Re_Hf in free-standing monolayer 1T-HfS₂ was studied in HSE (remark: r2SCAN+rVV10 and HSE06 give different structures; such sites, shapes and spins missed their lab check), where its distance from the Re atom to its nearest neighbour, S (charge +1) equals 2.30 Å and its Bader charge of the Re atom (charge +1) equals 1.52 e.

Re on W's site in 2H-WS2 (space group P63/mmc) was studied in HSE, where its distance from the Re atom to its nearest neighbour, S (charge 0) equals 2.35 Å, its displacement of the Re atom from the lattice site (charge 0) equals 0.14 Å, its distance from the Re atom to its nearest neighbour, S (charge -1) equals 2.32 Å and its displacement of the Re atom from the lattice site (charge -1) equals 0.29 Å.